Computed values

compound	space group	system	method	remark	result
the aqueous cleavage of the Ge-O bond of GeF3-OSi(OH)3 (a cluster model of a silicate of Ge) by HF	-	3 further explicit waters, etchant at 1 mol/L, a second alternative to the lowest path found, associative path	PBE0-D3(BJ)/SMD//B3LYP-D4	this method missed its lab check; rough, as a constrained structure stands in for a saddle	largest free energy barrier at 25 °C measured from the reactants or any preceding minimum 38.7 kJ/mol
HNMe2 adsorbed on fluorinated bixbyite Y2O3(111), with 9.3 F per nm²	-	associative (non-dissociative) adsorption at 0.52 nm⁻²	RPBE-D3//r2SCAN+rVV10	not checked against measurements; one of several forms of this termination	electronic adsorption energy ΔE_ads, exothermic negative -0.99 eV
initially clean anatase TiO2(001) after substitution of 5.5 O atoms per nm², each by 2 Cl	-	reaction O(surface) + Cl2(g) → 2 Cl(surface) + 1/2 O2(g), A = 1.28 nm² per surface cell	RPBE//r2SCAN+rVV10	not checked against measurements; a rebuilt layer, which a real surface needn't reach; the starting surface has a lower form	mean ΔE_rxn from zero up to this coverage -0.23 eV
ZnO (P63mc) with Ti on 2.78% of the Zn sites (1.2×10²¹ cm⁻³)	-	periodic array of neutral dopants, at the undoped r2SCAN lattice, no spin-orbit coupling	HSE06 on r2SCAN geometries	not checked against measurements; unreliable, as the coarse k-mesh may polarize the carriers falsely	spin splitting at the top of the valence band (E_minority − E_majority) 0.014 eV; conduction-band-edge spin splitting ΔEc (minority − majority) 0.099 eV
the second transition state in the aqueous cleavage of the Si-Si bond of SiF3-Si(SiH3)2GeH3 (a cluster model of SiGe) by HF2⁻	-	3 further explicit waters, etchant at 1 mol/L, associative path; at this point: Si-F forms and H transfer	ωB97M-V/SMD//B3LYP-D4	-	WBI(Si–Si_leaving) 0.82; intrinsic atomic orbital partial charge on the central silicon atom 1.72 e; IAO atomic charge on the departing Si atom -0.20 e; Wiberg index of the developing Si···F bond 0.14
hydroxylated α-Al2O3(0001) surface (15.3 bridging OH nm⁻²)	-	reaction O-H* + O-AlMe(OiPr)* → (O)2Al(OiPr)* + CH4 (later ligand exchange; following O-H* + AlMe2(OiPr) → O-AlMe(OiPr)* + CH4; the grafted Al is bonded to one O and one OH of the surface), lateral cell area of 1.37 nm²	RPBE//r2SCAN+rVV10	not checked against measurements	reaction energy to separated products at the most favorable site found -1.59 eV
individual cobalt adatom on a two-monolayer pseudomorphic ruthenium film on Pt(111)	-	-	transition-state theory on PBEsol with r2SCAN+rVV10's prefactor	not checked against measurements; the added element's arrangement is assumed	single-path hopping rate in the most favourable direction at 25 °C 1.5e+06 s⁻¹; single-path hopping rate in the most favourable direction at 100 °C 2.8e+07 s⁻¹; single-path hopping rate in the most favourable direction at 250 °C 8.3e+08 s⁻¹; single-path hopping rate in the most favourable direction at 400 °C 5.4e+09 s⁻¹
amorphous InGaZnO_x (In/Ga/Zn molar ratio 4/1/1)	-	O atom (bonded to 2 In and 1 Ga; to 2 In, 1 Ga and 1 Zn without the defect; 2.61 Å from the defect) at an O vacancy with one H 3.6 Å away (charge -1; as H on metal; the missing O was bonded to 2 In, 1 Ga and 1 Zn; the metals nearest to the vacant site are Zn at 1.8 Å, In at 1.8 Å, Zn at 2.5 Å, In at 2.7 Å and In at 3.5 Å)	LAK on r2SCAN geometries	such values missed their lab check; a learned potential made the glass; it may ionize in a larger cell; metals trap two of the electrons, and in HSE06 such forms are almost never as stable as charge +1	¹⁷O QCC (C_Q) 4.46 MHz
elementary step HfF3* → HfF2* + F* on the Si-terminated (210) surface of HfSi (cell with b < c < a)	-	-	RPBE//rev-vdW-DF2	-	forward barrier Ea,fwd, referenced to the adsorbed reactant 1.15 eV
amorphous In-Ga-Zn oxide (In:Ga:Zn = 3:1:2)	-	Zn atom (bonded to 3 O; to 4 O without the defect; 1.66 Å from the defect) at an O vacancy (charge 0; the missing O was bonded to 1 In and 2 Zn; nearest metals Zn at 1.7 Å, Zn at 1.8 Å, In at 1.8 Å, In at 3.2 Å and Ga at 3.5 Å)	HSE06 on r2SCAN geometries	such values missed their lab check; a learned potential made the glass	⁶⁷Zn quadrupole coupling constant (C_Q) -13.3 MHz
V_P close to the coherent In0.5Ga0.5P/GaAs(001) heterointerface, In0.5Ga0.5P strained to GaAs	-	0.7 Å deep in In0.5Ga0.5P from interface 1, site coordinated by 3 Ga and 1 In	HSE06	one site in one model; one charge is only metastable; this method missed its lab check	Fermi level position above the GaAs VBM where the stable charge state changes between +3 and +2 -0.11 eV; depth of the (+3/+2) level below the GaAs conduction band minimum 1.36 eV; Fermi level position above the In0.5Ga0.5P VBM where the stable charge state changes between +3 and +2 0.24 eV; depth of the (+3/+2) level below the In0.5Ga0.5P conduction band minimum 1.51 eV; Fermi level position above the GaAs VBM where the stable charge state changes between +3 and +1 -0.30 eV; depth of the (+3/+1) level below the GaAs conduction band minimum 1.54 eV
elemental rhodium	Fm-3m, No. 225	Sn randomly substituted for Rh, c = 2.9/100 per lattice site	r2SCAN on PBEsol geometries	-	N(EF) 1.2 states/(eV atom)
H interstitial in amorphous In-Si-Zn-O (In:Si:Zn = 3:1:2)	-	-1 charge state, OH with O bonded to In×3 (2.16/2.17/2.42 Å), d(H···O) = 1.48 Å to the next O	r²SCAN	a learned potential made the glass; this method's wavenumbers just missed their lab check	harmonic O–H bond-stretching wavenumber 2370 1/cm; d_O-H 1.034 Å; Bader charge on H 0.62 e
H-covered InN(0001)-(2×2) surface with N adatoms	-	reaction AlCl3(g) + H* → AlCl2* + HCl(g) (exchange with a surface group; the molecule's Cl atom bonds to the surface group's H atom, and the rest of the molecule stays on the surface) at a surface N adatom, lateral cell area of 1.30 nm²	r2SCAN+rVV10	the saddle may be that of another motion	transition-state interatomic distance of the Cl–H bond made in the reaction 1.29 Å; d(N–H) at the TS (bond cleaved) 2.66 Å; d(Al–Cl) at the TS (bond cleaved) 2.53 Å; lower bound on the magnitude of the imaginary frequency at the transition state 99 1/cm
gas-phase dissociative electron attachment e⁻ + MnCp(CO)2(OH2) → Mn(CO)2(OH2) + Cp⁻	-	-	B2GP-PLYP-D3(BJ)//ωB97X-D3(BJ)	not checked against measurements; the double hybrid and the other functionals disagree	thermodynamic threshold (T = 0 K) 3.43 eV
activated complex in the gas-phase protolytic reaction between SiHCl(NH2)2 and NH3 that yields SiH(NH2)3 and HCl	-	singlet pathway, elementary step 1 of 2	ωB97X-D3(BJ)	-	r(H–Cl) for the bond made in the reaction 1.98 Å; H–Cl Mayer BO (bond made in the reaction) 0.24
H interstitial in amorphous In-Ga-Zn-O (In:Ga:Zn = 10:1:1)	-	177-atom model no. 7	DD-PBE0 + transition-state theory with r2SCAN prefactors	a learned potential made the glass; the activation energy is too high, to judge by measurements	lg(D / cm² s⁻¹) at 100 °C for q = +1 -16.9; lg(D / cm² s⁻¹) at 200 °C for q = +1 -13.5; lg(D / cm² s⁻¹) at 300 °C for q = +1 -11.3; lg(D / cm² s⁻¹) at 400 °C for q = +1 -9.7
a free-standing (101) film of 8 cation layers cut from tetragonal (P42/nmc) Hf0.5Zr0.5O2	-	indexed on a 3.6 × 3.6 × 5.2 Å cell, Hf and Zr in alternate planes, with 4 × (O replaced by 2 F) on each face per 45 Å² cell	r2SCAN+rVV10	not checked against measurements; it may have no barrier to the lower form; only metastable	surface stress along the 7.16 Å cell edge (tensile positive) -1.43 N/m; tension-positive surface stress at right angles to the cell's 7.16 Å side -0.34 N/m; absolute value of the shear surface stress τxy with x parallel to the 7.16 Å lattice vector 0.16 N/m
bare tetragonal SrTiO3(001), SrO-ended	-	ordered monolayer of the alcohol C12H26O (R-OH → RO* + H*, R = dodecyl, H* on a surface anion)	optB88-vdW on rev-vdW-DF2 geometries	not checked against measurements; a small difference, which magnifies errors	incremental reaction energy per added molecule (3.30 → 4.95 nm⁻², negative if exothermic) -2.6 eV
molybdenum mononitride	Pnma, No. 62	gold interstitial	r²SCAN	not checked against measurements; the perfect host can distort, which makes this less sure; it pushes an atom of N off its site	solution energy of Au relative to bulk Au 9.55 eV
aqueous half-reaction [WO2F(OH)2(H2O)]⁻ + H⁺ + e⁻ ⇌ [WOF(OH)3]⁻ + H2O	-	-	PBE0-D3(BJ)/SMD//B3LYP-D4 with no outer waters	the same calculation in ωB97M-V/SMD missed its lab check; the method's mean absolute error on like measurements is 0.38 V	standard reduction potential on the SHE scale -0.41 V
lone Al ad-atom on Nb(100)	-	-	transition-state theory on RPBE with r2SCAN+rVV10's prefactor	the same calculation in r2SCAN+rVV10 missed its lab check on barriers	single-path hopping rate in the most favourable direction at 25 °C 7.3e-07 s⁻¹; single-path hopping rate in the most favourable direction at 100 °C 0.0048 s⁻¹; single-path hopping rate in the most favourable direction at 250 °C 110 s⁻¹; single-path hopping rate in the most favourable direction at 400 °C 28000 s⁻¹
Nb2O5 (amorphous)	-	reaction Nb-O + HBr → Nb-Br + H-O of one molecule with one Nb-O bond, one typical bond, r = 2.01 Å, θ(Nb–O–Nb) = 141°, nearest neighbors of attacked Nb: 5 O, of leaving O: 2 Nb	r2SCAN+rVV10	a learned potential made the glass	computed gamma-point energy gap of the simulation cell before exposure to the molecule 3.30 eV
RuTi	Pm-3m, No. 221	V_Ru–Cl complex, Cl coordinated by 4 Ti and 1 Ru, vacancy formation energy included, Cl from HCl releasing H2, removed Ru referenced to elemental Ru	r²SCAN	not checked against measurements	solution energy E_sol excluding zero-point energy 4.31 eV; solution energy E_sol including zero-point energy 4.32 eV